Simulation summary

PBEsol gives a kink on the close-packed B-type step (triangular microfacet) on the (111) surface of cubic Al (aluminium) [Fm-3m] (from the unreconstructed (13 15 7) vicinal surface, kink spacing 9.9 Å, terrace width 8.2 Å) a relaxation-induced lowering of the kink energy ε_k of 40 meV and a broken-bond count per kink (kinked minus straight step, neighbour cut-off 3.41 Å) of 1.